Simulation summary

single gas-phase pair of neutral Mg and La atoms, vs. Ecm, classical scattering on the repulsive part of V(r), lowest state found; scalar-relativistic Hartree-Fock (remark: not checked against measurements); diffusion cross-section Q⁽¹⁾ at E = 100 eV: 4.43 Å²; diffusion cross-section Q⁽¹⁾ at E = 300 eV: 2.39 Å²; diffusion cross-section Q⁽¹⁾ at E = 1000 eV: 1.19 Å²; diffusion cross-section Q⁽¹⁾ at E = 3000 eV: 0.559 Å²